Simulation summary

crystal, system, theory, remark, result
"AlN (wurtzite), Mg content 8.33% and Si content 8.33% of cation sites", "(0001) film at 0% biaxial strain, one quasi-random Al40Mg4Si4N48 cell", r2SCAN+rVV10, -, mean Bader charge of Al 2.50 e; mean Bader charge of Mg 1.69 e; mean Bader charge of Si 3.14 e; mean Bader charge of N -2.49 e
amorphous In-Zn-O with In:Zn = 5:1, "In atom (with a share of the trapped electrons; neighbours O at 2.12, 2.16 and 2.23 Å; nearest metal In at 2.84 Å; 2.12 Å from the defect) at an O vacancy (charge 0; the missing O was bonded to 4 In; nearest metals In at 2.1 Å, In at 2.2 Å, In at 2.6 Å, In at 2.7 Å and Zn at 3.3 Å)", HSE06 on r2SCAN geometries, "such values missed their lab check, which had only other elements; a learned potential made the glass; the structure isn't a minimum in HSE06; the sign means little, as η is near 1", quadrupole coupling C_Q of ¹¹⁵In -182 MHz; field-gradient asymmetry η 0.94
baddeleyite-type HfO2, "H interstitial defect (H_{i}), charge -1, no free-carrier scattering, averaged over directions", PBEsol (partly with r2SCAN force constants) + T-matrix and Boltzmann transport, the same calculation in r2SCAN missed its lab check on dopants that give free carriers; the defect's scattering is probably a little low; the host's anharmonic force constants fit less well than usual, threshold defect concentration (lowering the lattice thermal conductivity at 300 K by 10%) 7.3e+19 cm⁻³
H-covered Si(001)-2×1, "gain peak (mostly the Ge-H stretch of GeH bonded to B, Ge and two Si) in the infrared difference spectrum (after less before, reacting groups only, field normal to the surface, 20 cm-1 line width) of the step BH3(g) + H* → BH2* + H2(g) (at a surface Ge atom next to Ge), 2.4 nm² cell", r2SCAN+rVV10, the product may have lower forms, harmonic wavenumber 2019 cm-1